DFT results

gaseous AlH2(NEtMe), name: (ethylmethylamido)dihydridoaluminium by CCSD(T)//ωB97X-D3(BJ) -> vertical ionization energy 8.55 eV
gaseous GeClBr3, name: tribromochlorogermane by PBE0-D3(BJ)//ωB97X-D3(BJ) -> vertical ionization energy 10.50 eV
gaseous YCp2, name: bis(cyclopentadienyl)yttrium by PBE0-D3(BJ)//ωB97X-D3(BJ) (remark: not checked against measurements) -> vertical ionization energy 4.74 eV, first adiabatic ionization energy 4.72 eV, VEA 0.30 eV, adiabatic electron affinity EA_ad 0.38 eV, first VDE of the corresponding monoanion 0.39 eV
gaseous ZrCl(OH), name: chloro(hydroxo)zirconium by r2SCAN-D4//ωB97X-D3(BJ) (remark: not checked against measurements; a ground state's spin is unsure; not a one-electron transition, so may not be a spectrum's first strong band) -> vertical ionization energy 7.05 eV
gaseous BH2I, name: iodoborane by B2GP-PLYP-D3(BJ)//ωB97X-D3(BJ) -> vertical ionization energy 9.84 eV, first adiabatic ionization energy 9.77 eV
gaseous As(SH), name: (sulfanyl)arsenic by ωB97M-V//ωB97X-D3(BJ) (remark: not checked against measurements) -> vertical ionization energy 8.24 eV, first adiabatic ionization energy 8.12 eV, VEA 1.25 eV, adiabatic electron affinity EA_ad 1.32 eV, first VDE of the corresponding monoanion 1.35 eV
gaseous Au(PMe3), name: (trimethylphosphine)gold by CCSD(T)//ωB97X-D3(BJ) (remark: not checked against measurements) -> vertical ionization energy 5.83 eV, first adiabatic ionization energy 5.63 eV, adiabatic electron affinity EA_ad (anion fragments into a weakly bound complex) 1.34 eV, VDE (fragmented anion, loosely held together) 2.55 eV
gaseous ZrCl2(NEt2), name: dichloro(diethylamido)zirconium by PBE0-D3(BJ)//ωB97X-D3(BJ) (remark: not checked against measurements) -> vertical ionization energy 6.80 eV, adiabatic ionization potential with rearrangement of the cation 6.44 eV, VEA 0.57 eV, adiabatic electron affinity EA_ad 0.65 eV, first VDE of the corresponding monoanion 0.72 eV
gaseous Mn(CO)3, name: tricarbonylmanganese by r2SCAN-D4//ωB97X-D3(BJ) (remark: not checked against measurements) -> vertical ionization energy 7.53 eV, VEA 1.28 eV
gaseous PF2, name: phosphorus difluoride by B2GP-PLYP-D3(BJ)//ωB97X-D3(BJ) (remark: not checked against measurements) -> vertical ionization energy 9.14 eV, first adiabatic ionization energy 8.88 eV, VEA 0.41 eV, adiabatic electron affinity EA_ad 0.64 eV, first VDE of the corresponding monoanion 0.87 eV
gaseous CF3OH, name: trifluoromethanol by r2SCAN-D4//ωB97X-D3(BJ) (remark: this method's mean absolute error is over its lab check's limit) -> vertical ionization energy 13.21 eV
gaseous BH3(NCMe), name: (acetonitrile)trihydridoboron by B2GP-PLYP-D3(BJ)//ωB97X-D3(BJ) (remark: not checked against measurements) -> vertical ionization energy 10.26 eV, first adiabatic ionization energy 8.80 eV, adiabatic electron affinity EA_ad 0.02 eV, first VDE of the corresponding monoanion 1.33 eV
gaseous Ru(allyl)Br(CO), name: (allyl)bromo(carbonyl)ruthenium by B2GP-PLYP-D3(BJ)//ωB97X-D3(BJ) (remark: not checked against measurements) -> vertical ionization energy 8.60 eV, first adiabatic ionization energy 8.34 eV, VEA 0.77 eV, adiabatic electron affinity EA_ad 1.68 eV, first VDE of the corresponding monoanion 3.12 eV
gaseous SiH3(nBu), name: butylsilane by B2GP-PLYP-D3(BJ)//ωB97X-D3(BJ) (remark: not checked against measurements) -> vertical ionization energy 10.42 eV, first adiabatic ionization energy 9.44 eV
gaseous Mo(CO)2(NH3), name: amminedicarbonylmolybdenum by PBE0-D3(BJ)//ωB97X-D3(BJ) (remark: not checked against measurements; a ground state's spin is unsure) -> vertical ionization energy 6.63 eV, first adiabatic ionization energy 6.30 eV, VEA 0.69 eV, adiabatic electron affinity EA_ad 0.76 eV
gaseous SiCl3(NMe2), name: trichloro(dimethylamino)silane by B2GP-PLYP-D3(BJ)//ωB97X-D3(BJ) (remark: not checked against measurements) -> vertical ionization energy 9.20 eV, first adiabatic ionization energy 8.56 eV, adiabatic electron affinity EA_ad 0.15 eV, first VDE of the corresponding monoanion 2.34 eV
gaseous CoBr(CO)3, name: bromotricarbonylcobalt by PBE0-D3(BJ)//ωB97X-D3(BJ) (remark: not checked against measurements; a ground state's spin is unsure) -> vertical ionization energy 8.85 eV, first adiabatic ionization energy 8.48 eV, adiabatic electron affinity EA_ad 2.02 eV
gaseous SiH3(OtBu), name: (tert-butoxy)silane by CCSD(T)//ωB97X-D3(BJ) (remark: not checked against measurements) -> vertical ionization energy 10.29 eV, first adiabatic ionization energy 9.66 eV
gaseous WF5Cl, name: chloropentafluorotungsten by CCSD(T)//ωB97X-D3(BJ) (remark: not checked against measurements) -> vertical ionization energy 12.92 eV, first adiabatic ionization energy 11.64 eV, VEA 3.06 eV, adiabatic electron affinity EA_ad 3.50 eV, first VDE of the corresponding monoanion 3.87 eV
gaseous BiCl2, name: bismuth dichloride by r2SCAN-D4//ωB97X-D3(BJ) (remark: not checked against measurements) -> vertical ionization energy 8.37 eV, first adiabatic ionization energy 8.35 eV, VEA 1.82 eV, adiabatic electron affinity EA_ad 2.41 eV, first VDE of the corresponding monoanion 3.36 eV
gaseous Rh(OAc), name: (acetato)rhodium by CCSD(T)//ωB97X-D3(BJ) (remark: not checked against measurements) -> vertical ionization energy 8.52 eV, first adiabatic ionization energy 7.83 eV, VEA 0.94 eV
gaseous SCl2, name: sulfur dichloride by CCSD(T)//ωB97X-D3(BJ) (remark: not checked against measurements) -> vertical ionization energy 9.59 eV, VEA 0.28 eV, first VDE of the corresponding monoanion 3.71 eV
gaseous As2H4, name: diarsane by ωB97M-V//ωB97X-D3(BJ) -> vertical ionization energy 9.00 eV, first adiabatic ionization energy 8.74 eV
gaseous GaMe(NiPr2), name: (diisopropylamido)(methyl)gallium by r2SCAN-D4//ωB97X-D3(BJ) (remark: not checked against measurements) -> vertical ionization energy 7.06 eV, first adiabatic ionization energy 5.47 eV, VEA 0.67 eV, adiabatic electron affinity EA_ad 1.18 eV, first VDE of the corresponding monoanion 1.46 eV
gaseous Si(OH)3(OMe), name: trihydroxy(methoxy)silane by CCSD(T)//ωB97X-D3(BJ) (remark: not checked against measurements) -> vertical ionization energy 11.14 eV, first adiabatic ionization energy 10.12 eV
gaseous TiCl3(NC4H8), name: trichloro(pyrrolidino)titanium by r2SCAN-D4//ωB97X-D3(BJ) (remark: not checked against measurements) -> vertical ionization energy 8.77 eV, VEA 1.15 eV, adiabatic electron affinity EA_ad 1.71 eV, first VDE of the corresponding monoanion 2.08 eV
gaseous SbH3, name: antimony trihydride by r2SCAN-D4//ωB97X-D3(BJ) (remark: not checked against measurements) -> vertical ionization energy 9.83 eV, first adiabatic ionization energy 9.29 eV
gaseous ReO2F3, name: trifluorodioxorhenium by B2GP-PLYP-D3(BJ)//ωB97X-D3(BJ) (remark: not checked against measurements; spin-contaminated) -> vertical ionization energy 14.00 eV
gaseous TiCl(NH3), name: amminechlorotitanium by B2GP-PLYP-D3(BJ)//ωB97X-D3(BJ) (remark: not checked against measurements; a ground state's spin is unsure) -> vertical ionization energy 6.02 eV, first adiabatic ionization energy 5.79 eV, VEA 0.57 eV, adiabatic electron affinity EA_ad 0.64 eV
gaseous GeO(OH), name: hydroxooxogermanium by r2SCAN-D4//ωB97X-D3(BJ) (remark: not checked against measurements) -> vertical ionization energy 10.50 eV, first adiabatic ionization energy 9.45 eV, VEA 2.57 eV, adiabatic electron affinity EA_ad 2.80 eV, first VDE of the corresponding monoanion 2.93 eV
gaseous IrF(CO), name: carbonylfluoroiridium by B2GP-PLYP-D3(BJ)//ωB97X-D3(BJ) (remark: not checked against measurements) -> vertical ionization energy 10.28 eV, first adiabatic ionization energy 9.81 eV, VEA 3.09 eV, adiabatic electron affinity EA_ad 3.27 eV, first VDE of the corresponding monoanion 3.39 eV
gaseous CF2=CH, name: 2,2-difluorovinyl radical by B2GP-PLYP-D3(BJ)//ωB97X-D3(BJ) (remark: not checked against measurements) -> vertical ionization energy 10.65 eV, VEA 1.23 eV, first VDE of the corresponding monoanion 2.55 eV